first transition state in the aqueous cleavage of the Ge-O bond of GeH3-OH by OH⁻, 3 further explicit waters, etchant at 1 mol/L, associative path; at this point: Ge-O forms and H transfer
functional: B3LYP-D4/C-PCM
Ge–O_LG distance (LG: leaving group): 1.881 Å
imaginary frequency magnitude: 678 1/cm
length of the forming Ge–O bond: 2.511 Å
angle between the incoming and leaving groups at the reaction center: 178 deg

the third intermediate in the aqueous cleavage of the Ge-O bond of Ge(OH)F2-OSiH3 (a cluster model of SiGe's oxide) by HF2⁻, 3 further explicit waters, etchant at 1 mol/L, associative path; at this point: adduct
functional: B3LYP-D4/C-PCM
Ge–O_LG distance (LG: leaving group): 2.015 Å